* rhombohedral caesium germanium chloride, gap: G0W0, wavelength: 589, thickness: 500: an independent-particle absorption spectrum (r2SCAN+rVV10, shifted to G0W0's gap) calculated absorption onset relative to the band gap 0.01 eV, refractive index n (λ = 589 nm) 1.99, Δn at 589 nm 0.039
* CsMgIrF6 (space group Imma), gap: HSE06, wavelength: 589, thickness: 500: an independent-particle absorption spectrum (r2SCAN, shifted to HSE06's gap) calculated absorption onset relative to the band gap 0.24 eV, variation of the optical absorption onset with polarisation 0.99 eV, α at λ = 589 nm 0.00 per μm, photovoltaic efficiency limit for an absorber thickness of 500 nm 0.0 %, refractive index n (λ = 589 nm) 1.59, Δn at 589 nm 0.081
* orthorhombic YMnO3 (space group Pnma), gap: HSE06, wavelength: 589, thickness: 500: an independent-particle absorption spectrum (r2SCAN+U, shifted to HSE06's gap) calculated absorption onset relative to the band gap 0.77 eV, refractive index n (λ = 589 nm) 2.38, Δn at 589 nm 0.215 [experimental value: YMnO3 (hexagonal, P63cm): refractive index 4 (far infrared, 15 to 50 cm-1, far-infrared transmission)]
* CsGeBr2Cl (space group Cm, #8), gap: HSE06, wavelength: 589, thickness: 500: an independent-particle absorption spectrum (r2SCAN, shifted to HSE06's gap) calculated absorption onset relative to the band gap 0.05 eV, refractive index n (λ = 589 nm) 2.48, Δn at 589 nm 0.522
* LuUO4 (space group P4/mbm), gap: HSE06, wavelength: 589, thickness: 500: an independent-particle absorption spectrum (r2SCAN, shifted to HSE06's gap) calculated absorption onset relative to the band gap 0.16 eV, variation of the optical absorption onset with polarisation 0.56 eV, α at λ = 589 nm 0.00 per μm, photovoltaic efficiency limit for an absorber thickness of 500 nm 2.5 %, refractive index n (λ = 589 nm) 2.30, Δn at 589 nm 0.166
* ThNF (thorium nitride fluoride) (space group R-3m, #166), gap: G0W0, wavelength: 589, thickness: 500: an independent-particle absorption spectrum (r2SCAN, shifted to G0W0's gap) calculated absorption onset relative to the band gap 0.74 eV, variation of the optical absorption onset with polarisation 0.84 eV, α at λ = 589 nm 0.00 per μm, photovoltaic efficiency limit for an absorber thickness of 500 nm 0.2 %, refractive index n (λ = 589 nm) 2.23, Δn at 589 nm 0.094
* LaWN3 (lanthanum tungsten nitride) (space group Pna21, #33), gap: G0W0, wavelength: 589, thickness: 500: an independent-particle absorption spectrum (r2SCAN, shifted to G0W0's gap) calculated absorption onset relative to the band gap 0.33 eV, refractive index n (λ = 589 nm) 3.88, Δn at 589 nm 0.685
* Tl3RbBr2Cl2 (space group R-3m, #166), gap: HSE06, wavelength: 589, thickness: 500: an independent-particle absorption spectrum (r2SCAN+rVV10, shifted to HSE06's gap) calculated absorption onset relative to the band gap 0.00 eV, variation of the optical absorption onset with polarisation 0.01 eV, α at λ = 589 nm 0.00 per μm, photovoltaic efficiency limit for an absorber thickness of 500 nm 0.8 %, refractive index n (λ = 589 nm) 2.25, Δn at 589 nm 0.056